Simulation summary

With B3LYP-D4/C-PCM, we obtain for the second intermediate in the aqueous cleavage of the Si-N bond of Si(OSiH3)3-NHSiH3 (a cluster model of silicon oxynitride) by HF2⁻ with NH4⁺ (3 further explicit waters, etchant at 1 mol/L, its parts already together, associative path; at this point: adduct) a r(Si–N_leaving) of 1.947 angstrom, an interatomic distance between Si and F in the new bond of 1.730 angstrom and an angle between the newly bound group and the leaving group at the reaction center of 179 degrees. Calculations on the Al3Ta film grown by thermal ALD from sequential Ta(CH3O)5 and Al(CH3)3 exposures, in that order, on Al-terminated Al3Ta(110) (doses: 10 Pa for 2 s then 100 Pa for 10 s, with 5 s purges) with a mean-field microkinetic model on optB88-vdW//rev-vdW-DF2 (worse than guessing on published processes) (remark: this model missed its lab check; the model has no sink for the precursor's carbon, so any that stays limits growth; saturation is unsure, as dense layers rebuild the surface; no growth of Al3Ta, with solid Al2O3 favoured; that may be false, as this functional puts deposition too far uphill) yield a net growth per cycle (GPC) of Al at 100 °C of -0.048 atoms/nm² and a net growth per cycle (GPC) of Ta at 100 °C of 0.029 atoms/nm².